DFT results

formula	case	method	surface energy [J/m2]
hexagonal close-packed Y	(10-11) surface plane, 5.4 Å thick film	vdW-DF-C09	1.28